When the first-order saddle point on the gas-phase protolysis pathway from Ta(CH$_{3}$)$_{3}$Cl$_{2}$ + N$_{2}$H$_{4}$ to Ta(NH$_{2}$NH)(CH$_{3}$)$_{3}$Cl + HCl (reaction step 2 of 2 on the singlet potential energy surface) is calculated with ωB97X-D3(BJ), the tantalum–chlorine distance for the bond that the reaction cleaves is 4.11 Å, the Mayer bond order for the tantalum–chlorine bond that undergoes cleavage in the reaction is 0.05, the hydrogen–nitrogen distance for the bond that the reaction cleaves is 1.37 Å, the Mayer bond order for the hydrogen–nitrogen bond that undergoes cleavage in the reaction is 0.32, the d(Ta–N) for the bond formed by the reaction is 2.10 Å and the Mayer bond order for the tantalum–nitrogen bond established in the course of the reaction is 1.21.
When Nb on Si's site in NiSi2 [Fm-3m] is calculated with optB86b-vdW on r2SCAN geometries (remark: not checked against measurements), the dissolution energy of Nb with elemental bulk Nb and Si as reference states is 0.61 eV.
When Hf on Al's site next to Zr on Al's site in wurtzite AlN [P63mc] (charge +1, spin 1/2, about C1 symmetry, nucleus: Al with 4 N at 1.86 to 1.90 Å, 3.15 Å from the atom with the most spin) is calculated with r2SCAN on HSE06 geometries, the ²⁷Al C$_{Q}$ is -3.90 MHz and the atomic spin population (Voronoi partitioning) is 0.004 electrons.
We ran r2SCAN on HSE06 geometries on the (N$_{O}$–Ge$_{Y}$) defect complex in cubic Y$_{2}$O$_{3}$ [Ia$\bar{3}$] (charge -1, spin 1/2, on the Y site with 6 O at a mean 2.28 Å, about C1 symmetry, nucleus: O with 3 Y at 2.13 to 2.22 Å, 2.98 Å from the atom with the most spin) (remark: this charge is never the stable one) and found that its ¹⁷O C$_{Q}$ is -1.63 MHz and its atomic spin population (Voronoi partitioning) is 0.062 electrons.
We ran DFT (r2SCAN) on the (Y$_{Hf}$–N$_{O}$) defect complex in HfZrO$_{4}$ [Pc] (polar orthorhombic phase, Hf and Zr in alternate (001) planes, charge +3, at a 3-fold site of O, C1 symmetry, local vibrational mode: the highest of 2) and found that its fractional contribution of the defect's nitrogen atom to the kinetic energy of the mode is 0.56, its fraction of the mode's kinetic energy on one O atom 1.34 Å from the defect N atom is 0.34 and its fraction of the mode's kinetic energy on one O atom 1.36 Å from the defect N atom is 0.09.
We ran DFT (r2SCAN) on the (N$_{O}$–C$_{O}$) defect complex in alpha-Al$_{2}$O$_{3}$ (charge +2, C1 symmetry, local vibrational mode: the 2nd highest of 2) (remark: its lab check passed, but had no case like this; may lie within the host's longitudinal optical band) and found that its Δω$_{harm}$ (¹⁴N → ¹⁵N at the defect N) is -12.8 cm-1, its harmonic isotope shift ν(¹³C) − ν(¹²C) for substitution of the defect C atom is -5.9 cm-1 and its change in harmonic vibrational frequency on ¹⁸O labelling of one ¹⁶O lying 1.53 Å from the C of the defect is -4.1 cm-1.
When the (Ti$_{Hf}$–F$_{O}$) defect complex in monoclinic HfO$_{2}$ [P2$_{1}$/c] (O site in a shell of 3 Hf, mean radius 2.08 Å, charge states 0 and -1 with net moments of 1 μB and 2 μB respectively) is calculated with DD-r2SCAN (remark: such values missed their lab check), the vertical emission energy for radiative capture of an electron by the defect in charge state 0 is 0.32 eV and the Franck-Condon photoionization energy for electron release from charge -1 is 2.33 eV.
When an F atom (bonded to C; one of 6 alike) of intact adsorbed octafluorocyclobutane on bare monoclinic ZrO2(-111) (coverage 0.75 per nm²) is calculated with PBEsol ΔSCF on r2SCAN+rVV10 geometries (remark: not checked against measurements), the F 1s core-level shift (CLS) from the line of F bound to C in gas-phase C$_{4}$F$_{8}$ is -0.40 eV.
When the tetragonal (P42/nmc) phase of HfO$_{2}$ doped with Mg on 6.25% of cation sites, with 3.12% of the O sites vacant for charge compensation (polar-phase (111) in-plane lattice, ε$_{∥}$ = 0%, this phase in its lowest-energy epitaxial orientation, single quasirandom Hf$_{30}$Mg$_{2}$O$_{62}$ supercell) is calculated with DFT (r2SCAN) (remark: the same calculation in r2SCAN+rVV10 missed its lab check; the tetragonal cell is distorted, and is tetragonal only on average), the total energy difference with respect to the Pca2_1 ferroelectric film is 21.7 meV per formula unit.
We ran DFT (PBEsol) on diffusion of the pair of substitutional C and a vacancy on Si sites along the coincidence interface of tetragonal MoSi2(110) with Ta-terminated WC-type TaN(0001) (surface cell ratio 4:9, misorientation 0.1°, ε1 = 2.8% and ε2 = 2.5% in TaN) (remark: the same calculation in r2SCAN missed its lab check; an idealized interface) and found that its migration energy barrier in the [$\bar{1}$11] direction is 2.64 eV, its migration barrier in the plane, perpendicular to [$\bar{1}$11] is 2.64 eV and its minimum migration barrier over directions, relative to the bulk value is 1.09 eV.
When Mg on Si's site next to S on O's site in α-quartz SiO2 [P3221] (charge -1, spin 1/2, about C1 symmetry, nucleus: Si with 3 O at 1.61 Å and 1 S at 2.08 Å, 2.08 Å from the atom with the most spin) is calculated with DD-PBE0 on HSE06 geometries (remark: the isotropic part lacks core polarization), the ²⁹Si isotropic hyperfine coupling constant is 27.9 MHz and the axial spin-dipolar term b of the ²⁹Si A-tensor (A∥ = a$_{iso}$ + 2b) is -1.31 MHz.
We ran DFT (r2SCAN) on Sc$_{Mg}$ in MgO [Fm$\bar{3}$m] (total magnetic moment 0 μB for q = +1 and 1 μB for q = 0) (remark: this method missed its lab check) and found that its charge-state transition level (+/0) referenced to the VBM is 5.55 eV and its charge-state transition level (+/0) under the CBM is 0.14 eV.
When tin at the coincidence-lattice interface of iridium (111) with the tantalum-terminated (0001) face of WC-type TaN (lowest-energy site, one solute atom per 1.02 nm², 16:13 surface unit cell match, twist angle 13.9°, TaN strain 2.7% and 2.7%) is calculated with DFT (r2SCAN) (remark: an idealized interface, with no sites tried inside the TaN), the shortest Sn-Ir distance from the solute is 2.74 Å, the Bader charge of the Sn solute is 1.08 e and the Voronoi atomic volume of segregated Sn is 15.6 Å3.
When IrCl(CO)$_{3}$* dissociation into IrCl(CO)$_{2}$* and CO* on O-precovered Ir(111) (7.8 O/nm²) (slab area 1.03 × 10⁻¹⁴ cm² per cell) is calculated with rev-vdW-DF2 (remark: the layer rearranges into a higher form than its reference, and a lower one may exist), the Ir-C separation at the saddle point for the dissociating bond is 3.00 Å, the magnitude of the TS imaginary frequency with the slab atoms held fixed is 78 cm-1, the q$_{ads}$(TS), net Bader charge is 0.04 e and the ZPVE correction to the forward barrier height is -0.01 eV.
We ran LAK ΔSCF on r2SCAN geometries on a Ga atom (neighbours O at 1.87, 1.88, 1.94 and 2.22 Å; H at 1.73 Å; nearest metal Zn at 2.99 Å; 1.73 Å from the defect) at an O vacancy holding two H (charge +2; as one H on metal and a hydroxyl; the missing O was bonded to 1 In, 1 Ga and 1 Zn; nearest metals Ga at 2.0 Å, In at 2.2 Å, Zn at 2.2 Å, Ga at 3.2 Å and Ga at 3.8 Å) in amorphous In-Ga-Zn-O (In:Ga:Zn = 1:4:1) (remark: not checked against measurements; a learned potential made the glass; without the cell's charged background, about 0.2 eV higher per unit of positive charge) and found that its Ga 2p core-level shift (CLS) from the mean Ga binding energy in the pristine film is 0.49 eV.
We ran HISS on a Ge dangling bond (backed by two Ge and one Si) with added Cl near the interface of SiO2 on relaxed Si0.25Ge0.75(001) (within Si$_{0.25}$Ge$_{0.75}$, 0.5 Å from interface no. 2) (remark: one site in one model; the site was built around H, so may be tight; a lower structure may be missing; not checked against measurements) and found that its energy released on binding a free Cl atom, with the defect in charge state 0 both before and after is 3.38 eV, its E$_{bind}$(Cl) (relative to the isolated atom, ε$_{F}$ at the VBM of Si$_{0.25}$Ge$_{0.75}$, positive if exothermic) is 3.38 eV, its energy cost of removing the bound Cl as a free atom with E$_{F}$ at mid-gap of Si$_{0.25}$Ge$_{0.75}$ is 3.38 eV and its Cl binding energy relative to the gas-phase atom (positive when bound, electron chemical potential at the Si$_{0.25}$Ge$_{0.75}$ CBM) is 2.90 eV.